Calculated properties

additional beryllium atom in the amorphous WN matrix, largest interstitial voids as initial sites, relaxed, arithmetic mean over sites by r²SCAN (remark: this method missed its lab check; a learned potential made the glass; the glass settled further at some sites; single hops understate the barrier to diffusion) => Em of the easiest single hop 0.91 eV, saddle-point energy of the lowest-barrier hop relative to bulk Be 0.12 eV
additional ruthenium atom in the amorphous W₆₄B₂₀N₁₆ matrix, largest interstitial voids as initial sites, relaxed, arithmetic mean over sites by PBEsol on r2SCAN geometries (remark: the same calculation in r2SCAN missed its lab check; a learned potential made the glass; single hops understate the barrier to diffusion) => Em of the easiest single hop 2.03 eV, saddle-point energy of the lowest-barrier hop relative to bulk Ru 2.53 eV
additional tungsten atom in the amorphous Ta₂N matrix, largest interstitial voids as initial sites, relaxed, arithmetic mean over sites by r²SCAN (remark: this method missed its lab check; a learned potential made the glass; the glass settled further at some sites; a lower path may be missing; single hops understate the barrier to diffusion) => Em of the easiest single hop 2.07 eV, saddle-point energy of the lowest-barrier hop relative to bulk W 2.69 eV
additional tantalum atom in the amorphous Ta₂N matrix, largest interstitial voids as initial sites, relaxed, arithmetic mean over sites by PBEsol on r2SCAN geometries (remark: the same calculation in r2SCAN missed its lab check; a learned potential made the glass; other atoms move most in some hops; the glass settled further at some sites; some hops don't start from their lowest state; single hops understate the barrier to diffusion) => Em of the easiest single hop 2.01 eV, saddle-point energy of the lowest-barrier hop relative to bulk Ta 1.88 eV
additional ruthenium atom in the amorphous NbN matrix, largest interstitial voids as initial sites, relaxed, arithmetic mean over sites by PBEsol on r2SCAN geometries (remark: the same calculation in r2SCAN missed its lab check; a learned potential made the glass; the glass settled further at some sites; single hops understate the barrier to diffusion) => Em of the easiest single hop 1.95 eV, saddle-point energy of the lowest-barrier hop relative to bulk Ru 2.26 eV
additional tantalum atom in the amorphous TaB₂ matrix, largest interstitial voids as initial sites, relaxed, arithmetic mean over sites by PBEsol on r2SCAN geometries (remark: the same calculation in r2SCAN missed its lab check; a learned potential made the glass; single hops understate the barrier to diffusion) => Em of the easiest single hop 3.15 eV, saddle-point energy of the lowest-barrier hop relative to bulk Ta 2.86 eV
additional tungsten atom in the amorphous Ta₄N matrix, largest interstitial voids as initial sites, relaxed, arithmetic mean over sites by PBEsol on r2SCAN geometries (remark: the same calculation in r2SCAN missed its lab check; a learned potential made the glass; single hops understate the barrier to diffusion) => Em of the easiest single hop 2.22 eV, saddle-point energy of the lowest-barrier hop relative to bulk W 2.90 eV
additional silver atom in the amorphous NbN matrix, largest interstitial voids as initial sites, relaxed, arithmetic mean over sites by PBEsol on r2SCAN geometries (remark: the same calculation in r2SCAN missed its lab check; a learned potential made the glass; the glass settled further at some sites; other atoms move most in some hops; some hops don't start from their lowest state; single hops understate the barrier to diffusion) => Em of the easiest single hop 2.12 eV, saddle-point energy of the lowest-barrier hop relative to bulk Ag 3.32 eV
additional iridium atom in the amorphous TaC matrix, largest interstitial voids as initial sites, relaxed, arithmetic mean over sites by PBEsol on r2SCAN geometries (remark: the same calculation in r2SCAN missed its lab check; a learned potential made the glass; the glass settled further at some sites; other atoms move most in some hops; single hops understate the barrier to diffusion) => Em of the easiest single hop 2.11 eV, saddle-point energy of the lowest-barrier hop relative to bulk Ir 1.01 eV
additional tungsten atom in the amorphous Ta₄N₅ matrix, largest interstitial voids as initial sites, relaxed, arithmetic mean over sites by RPBE on r2SCAN geometries (remark: the same calculation in r2SCAN missed its lab check; a learned potential made the glass; the glass settled further at some sites; single hops understate the barrier to diffusion) => Em of the easiest single hop 1.68 eV, saddle-point energy of the lowest-barrier hop relative to bulk W 3.14 eV
additional gold atom in the amorphous W₄N matrix, largest interstitial voids as initial sites, relaxed, arithmetic mean over sites by r²SCAN (remark: this method missed its lab check; a learned potential made the glass; some hops end in hardly any well; single hops understate the barrier to diffusion) => Em of the easiest single hop 2.10 eV, saddle-point energy of the lowest-barrier hop relative to bulk Au 3.40 eV
additional aluminum atom in the amorphous Cu₅₀Zr₅₀ matrix, largest interstitial voids as initial sites, relaxed, arithmetic mean over sites by PBEsol on r2SCAN geometries (remark: the same calculation in r2SCAN missed its lab check; a learned potential made the glass; other atoms move most in some hops; single hops understate the barrier to diffusion) => Em of the easiest single hop 0.67 eV
additional aluminum atom in the amorphous Ti₄₂C₁₇N₄₁ matrix, largest interstitial voids as initial sites, relaxed, arithmetic mean over sites by r²SCAN (remark: this method missed its lab check; a learned potential made the glass; some hops end in hardly any well; single hops understate the barrier to diffusion) => Em of the easiest single hop 1.38 eV, saddle-point energy of the lowest-barrier hop relative to bulk Al 0.54 eV
an extra Mo atom in amorphous Ti47N33O20, relaxed from the largest voids, mean over sites by RPBE on r2SCAN geometries (remark: the same calculation in r2SCAN missed its lab check; a learned potential made the glass; the glass settled further at some sites; other atoms move most in some hops; single hops understate the barrier to diffusion) => Em of the easiest single hop 1.42 eV, saddle-point energy of the lowest-barrier hop relative to bulk Mo 3.04 eV
additional yttrium atom in the amorphous Ti₃₇Al₂₇C₃₆ matrix, largest interstitial voids as initial sites, relaxed, arithmetic mean over sites by r²SCAN (remark: this method missed its lab check; a learned potential made the glass; some hops don't start from their lowest state; single hops understate the barrier to diffusion) => Em of the easiest single hop 1.81 eV, saddle-point energy of the lowest-barrier hop relative to bulk Y 1.67 eV
additional magnesium atom in the amorphous Ta₂N matrix, largest interstitial voids as initial sites, relaxed, arithmetic mean over sites by r²SCAN (remark: this method missed its lab check; a learned potential made the glass; the glass settled further at some sites; single hops understate the barrier to diffusion) => Em of the easiest single hop 2.15 eV, saddle-point energy of the lowest-barrier hop relative to bulk Mg 2.80 eV
an extra Ru atom in amorphous Ni55W45, relaxed from the largest voids, mean over sites by RPBE on r2SCAN geometries (remark: the same calculation in r2SCAN missed its lab check; a learned potential made the glass; single hops understate the barrier to diffusion) => Em of the easiest single hop 2.24 eV
additional ruthenium atom in the amorphous Zr₄₁Si₁₁N₄₈ matrix, largest interstitial voids as initial sites, relaxed, arithmetic mean over sites by RPBE on r2SCAN geometries (remark: the same calculation in r2SCAN missed its lab check; a learned potential made the glass; single hops understate the barrier to diffusion) => Em of the easiest single hop 1.10 eV, saddle-point energy of the lowest-barrier hop relative to bulk Ru 1.69 eV
additional ruthenium atom in the amorphous Ru₅₀Ti₅₀ matrix, largest interstitial voids as initial sites, relaxed, arithmetic mean over sites by RPBE on r2SCAN geometries (remark: the same calculation in r2SCAN missed its lab check; a learned potential made the glass; some hops don't start from their lowest state; the glass settled further at some sites; some hops end in hardly any well; single hops understate the barrier to diffusion) => Em of the easiest single hop 0.94 eV
additional gold atom in the amorphous WN matrix, largest interstitial voids as initial sites, relaxed, arithmetic mean over sites by r²SCAN (remark: this method missed its lab check; a learned potential made the glass; the glass settled further at some sites; some hops end in hardly any well; single hops understate the barrier to diffusion) => Em of the easiest single hop 1.70 eV, saddle-point energy of the lowest-barrier hop relative to bulk Au 2.91 eV
an extra Nb atom in amorphous TaN, relaxed from the largest voids, mean over sites by r²SCAN (remark: this method missed its lab check; a learned potential made the glass; other atoms move most in some hops; single hops understate the barrier to diffusion) => Em of the easiest single hop 2.30 eV, saddle-point energy of the lowest-barrier hop relative to bulk Nb 2.55 eV
an extra Si atom in amorphous Ti47N33O20, relaxed from the largest voids, mean over sites by r²SCAN (remark: this method missed its lab check; a learned potential made the glass; single hops understate the barrier to diffusion) => Em of the easiest single hop 1.25 eV, saddle-point energy of the lowest-barrier hop relative to bulk Si 2.40 eV
additional potassium atom in the amorphous TaN matrix, largest interstitial voids as initial sites, relaxed, arithmetic mean over sites by RPBE on r2SCAN geometries (remark: the same calculation in r2SCAN missed its lab check; a learned potential made the glass; the glass settled further at some sites; other atoms move most in some hops; single hops understate the barrier to diffusion) => Em of the easiest single hop 2.43 eV, saddle-point energy of the lowest-barrier hop relative to bulk K 5.07 eV
additional tungsten atom in the amorphous Ir₄₅Ta₅₅ matrix, largest interstitial voids as initial sites, relaxed, arithmetic mean over sites by RPBE on r2SCAN geometries (remark: the same calculation in r2SCAN missed its lab check; a learned potential made the glass; single hops understate the barrier to diffusion) => Em of the easiest single hop 1.51 eV